First-principles data

At the DFT (r2SCAN) level, an interstitial Br atom in Cu (Fm-3m, no. 225) (another low-energy site, Br kicks out an Cu and takes its site, Br next to 9 Cu, host Cu displaced off lattice sites, 0.53 Å from the nearest ideal Cu site) shows a minimum Br-Cu distance of 2.29 Å.